Simulation summary

| compound | space group | functional | states at the Fermi level [per eV per atom] |
|---|---|---|---|
| Sc3TiZn4 | P4/mmm | r2SCAN | 0.60 |
| Sc4InGaO | Cmcm | r2SCAN | 0.19 |
| Ni2In9 | P2/m | r2SCAN | 0.40 |
| Fe2CoRuP2 | Pmc21 | r2SCAN | 0.54 |
| LiCoAs | P4/nmm | r2SCAN | 0.54 |
| LiMgPtGe | F-43m | r2SCAN | 0.28 |
| TiNbGe | P4/nmm | r2SCAN | 0.48 |
| Ti4W2Ga3C3 | C2/c | r2SCAN | 0.31 |